## adatom of Cl on free-standing puckered monolayer SnSe
HSE06 results
remark: not checked against measurements
formation energy of the neutral defect relative to gas-phase Cl2: -0.76 eV

## elementary step CHOH* → COH* + H* on the Ru/Si-terminated (110) surface of RuSi in the CsCl structure type
RPBE//rev-vdW-DF2 results
remark: not checked against measurements
reaction energy for separately adsorbed reactants and products: 0.39 eV

## single gas-phase pair of neutral H and Pb atoms, state: lowest found, energy reference: free atoms
scalar-relativistic r²SCAN results
remark: not checked against measurements; lacks spin-orbit coupling, which matters here
interatomic potential at 0.45 Å: 199.4 eV
interatomic potential at 0.5 Å: 146.9 eV
interatomic potential at 0.6 Å: 83.49 eV
interatomic potential at 0.7 Å: 49.76 eV
interatomic potential at 0.8 Å: 30.53 eV
interatomic potential at 0.9 Å: 18.83 eV

## ZnInGaO4 in R3m, rhombohedral, K dopant on a Zn site
HSE06 results
remark: a lower state may be missing; a charge may not be stable; the carriers may be the host's own; the host's gap may be too narrow; not checked against measurements
(+1/0) defect level above the top of the valence band: 0.02 eV
donor ionization energy (+1/0): 3.02 eV

## bare Mo(110), Si atom (bonded to 4 F) of intact adsorbed SiF4, coverage 0.89 per nm²
PBEsol ΔSCF on r²SCAN+rVV10 geometries results
remark: not checked against measurements; at best metastable, as a reacted form is lower
EB(Si 2p3/2) + Φ(adsorbate-free surface) − EB(Si 2p3/2 of Si bonded to 4 F in gas-phase SiF4): -4.58 eV

## c-BN, nitrogen–boron divacancy, charge -2, atom: B with 4 N at 1.47 to 1.62 Å, 2.5 Å from the defect
r²SCAN ΔSCF results
remark: such values missed their lab check, which had only other elements
B 1s core-level binding energy shift from the defect-free crystal: -1.79 eV
initial-state contribution to the B 1s core-level shift relative to the perfect crystal: -1.81 eV
final-state relaxation contribution to the B 1s BE shift from the perfect-lattice value: 0.02 eV

## dissociative attachment of a free electron to SeO2Br (gas phase, products SeOBr⁻ and O)
r²SCAN-D4//ωB97X-D3(BJ) results
remark: not checked against measurements; a ground state's spin is unsure
thermochemical threshold at 0 K: 0.51 eV

## zinc-blende BP in F-43m, Ti on B's site
DD-RSH-CAM results
remark: this method missed its lab check on levels
PL FWHM (300 K, hole capture, initial charge 0): 0.29 eV

## LaPd2Ga2 in P4/nmm, tetragonal, DFT-r2SCAN optimised crystal structure
HSE06 results
remark: a lower, magnetic state may exist
⟨vF⟩: 5.95 ×10⁵ m/s

## cubic Sc2O3 in Ia-3, F on O's site, in its lowest form at each charge
HSE06 results
remark: not checked against measurements
lowest eigenvalue of the elastic dipole tensor in charge state -1, with the Fermi level at the VBM (positive for lattice expansion): 5.8 eV
P2 (principal elastic dipole components ordered P1 ≤ P2 ≤ P3, positive = expansive), q = -1, EF = E_VBM: 8.6 eV
P_max(q = -1, EF = E_VBM), largest eigenvalue of the elastic dipole tensor (positive = expansion): 10.3 eV

## Si_Ta in ε-TaN(10-11) (N termination, site depth 0.6 Å)
rev-vdW-DF2 results
remark: this method missed its lab check on pure metals; reference state: metastable, as a structure with a displaced host atom lies lower
energy of the impurity at this site relative to the same kind of site 3.7 Å deep (negative means more stable here): -3.24 eV

## Ga,F-codoped monoclinic Hf0.5Zr0.5O2 (P21/c) with Ga on 6.25% of cation sites and F on 3.12% of anion sites, fully relaxed, single Hf15Zr15Ga2O62F2 SQS
LDA results
remark: not checked against measurements
relative energy (polar Pca2_1 phase = 0): -35.0 meV per formula unit

## the gas-phase dissociation ZnClBr⁺ → ZnBr + Cl⁺
ωB97M-V//ωB97X-D3(BJ) results
remark: not checked against measurements
E_diss at 0 K: 6.47 eV

## gaseous TaCl5(PH3)
PBE0-D3(BJ) results
shortest Ta-Cl bond length (center to ligand): 2.269 Å
maximum centre–ligand Ta–Cl bond distance: 2.335 Å
r(Ta-P) between the central atom and the ligand: 2.703 Å
partial charge on the central Ta from IAO population analysis: 1.22 e
net atomic charge of the central tantalum atom by Bader partitioning: 2.60 e

## CoSi2(111) (bare, Si-Co-Si termination), F atom (bonded to Ti; F-Ti 1.76 Å) of intact adsorbed TiF4, coverage 0.91 × 10¹⁴ cm⁻²
RPBE ΔSCF on r²SCAN+rVV10 geometries results
remark: its lab check passed, but had no case like this
Fermi-referenced F 1s XPS binding energy calibrated to a single measured peak: 684.48 eV

## bare TiN(111), ending in Ti, surface N atom (bonded to 6 Ti; 1.1 Å below the surface's top heavy atom; one of 12 alike)
r²SCAN ΔSCF on r²SCAN+rVV10 geometries results
remark: its lab check passed, but had no case like this
Fermi-referenced N 1s XPS binding energy calibrated to a single measured peak: 397.43 eV
N 1s binding energy shift relative to the substrate peak: 0.22 eV
initial-state term of ΔEB(N 1s) relative to the substrate line: 0.15 eV
ΔBE_final(N 1s) vs. substrate peak: 0.07 eV

## dissociation step *Ru(C2H5)Cl(CO)3 → *RuCl(CO)3 + *C2H5 on the (0001) facet of Ru
harmonic transition-state theory on r²SCAN+rVV10//rev-vdW-DF2 results
remark: the same calculation in rev-vdW-DF2 missed its lab check on barriers; only an estimate, as no saddle converged
log10 of the reverse rate constant in s⁻¹ at 300 °C, per site at unit coverages: -4.6

## dissociative electron attachment to gas-phase Pt(OH)2 forming OH⁻ and Pt(OH)
r²SCAN-D4//ωB97X-D3(BJ) results
remark: not checked against measurements; a ground state's spin is unsure
thermochemical threshold at 0 K: 2.07 eV

## MgF2 in P42/mnm, (100) surface, rutile-type structure, 18.4 Å slab, relaxed in the 1×1 cell, cut between atomic planes 0.49 Å apart, with F outermost on both sides, for the F atom 2.41 Å below the outermost atom
r²SCAN results
outward displacement from the ideal bulk position: -0.04 Å
in-plane shift Δr∥ from the bulk lattice site: 0.04 Å
Bader effective charge Q: -0.86 e
d_min(F-Mg): 1.943 Å

## Nb2N in P-31m, trigonal, Cu in solid solution, element-rich limits at μi = μi(pure element) or where a vacancy formation energy reaches zero, other compounds neglected
optB86b-vdW on r²SCAN geometries results
remark: not checked against measurements
equilibrium interstitial diffusion activation energy Q in the Nb-rich limit, measured from its lowest-energy site: 2.70 eV
equilibrium interstitial diffusion activation energy Q in the N-rich limit, measured from its lowest-energy site: 4.28 eV

## amorphous indium gallium zinc oxide with an atomic ratio of In:Ga:Zn = 2:1:1, O atom (bonded to 4 In; to 3 In without the defect; 3.53 Å from the defect) at interstitial H (charge -1; as a hydroxyl; nearest metals In at 2.8 Å, In at 2.8 Å, In at 2.9 Å, In at 3.0 Å and In at 3.1 Å)
LAK on r²SCAN geometries results
remark: such values missed their lab check; a learned potential made the glass; it may ionize in a larger cell; metals trap two of the electrons, and in HSE06 such forms are almost never as stable as charge +1; includes a lasting rearrangement of the glass
oxygen-17 quadrupolar coupling C_Q: 2.37 MHz

## AsH3/Si(100)-p(2×2), clean surface with buckled dimers, associative (non-dissociative) adsorption at 0.85 nm⁻²
r²SCAN+rVV10 results
remark: this method missed its lab check; at best metastable, as a reacted form is lower in r2SCAN+rVV10
binding energy to the surface (negative if bound): -1.00 eV

## SiC in P63mc, hexagonal, lattice Si atom given an initial recoil energy, 4H polytype, PKA on one of the inequivalent sites with 4 C nearest neighbors, 192-atom supercell at 0 K, recoil along [0 1 -1 0.21], 68° from the direction to a bonded neighbor, impact parameter 1.7 Å with the Si atom 2.6 Å ahead
r²SCAN molecular dynamics results
remark: not checked against measurements; from the kinematics of one head-on collision with a free atom
minimum hydrogen ion kinetic energy to reach the recoil threshold for any stable defect: 177 eV
minimum helium ion kinetic energy to reach the recoil threshold for any stable defect: 54.3 eV
minimum boron ion kinetic energy to reach the recoil threshold for any stable defect: 29.5 eV
minimum fluorine ion kinetic energy to reach the recoil threshold for any stable defect: 24.6 eV
minimum argon ion kinetic energy to reach the recoil threshold for any stable defect: 24.4 eV
minimum arsenic ion kinetic energy to reach the recoil threshold for any stable defect: 29.9 eV

## clean (111) surface of copper, S atom (bonded to 2 C, and to Cu of the surface) of intact adsorbed thiophene, coverage 1.14 × 10¹⁴ cm⁻²
r²SCAN ΔSCF on r²SCAN+rVV10 geometries results
remark: not checked against measurements
core-level S 2p3/2 binding-energy shift (relative to S bonded to 2 C in gaseous thiophene, after adding the adsorbate-free surface's work function): -0.74 eV
initial-state part of the S 2p3/2 shift (relative to S bonded to 2 C in gaseous thiophene, after adding the adsorbate-free surface's work function): 1.99 eV
final-state (screening) part of the S 2p3/2 shift (relative to S bonded to 2 C in gaseous thiophene, after adding the adsorbate-free surface's work function): -2.73 eV